Calculations on Zr<sub>3</sub>O<sub>3</sub>N<sub>2</sub> in Cm with r2SCAN yield an elastic constant C<sub>44</sub> of 96.9 GPa, an elastic constant C<sub>55</sub> of 80.5 GPa, an elastic constant C<sub>66</sub> of 32.9 GPa, an elastic constant C<sub>15</sub> of 4.3 GPa, an elastic constant C<sub>25</sub> of -0.4 GPa and an elastic constant C<sub>35</sub> of -6.0 GPa.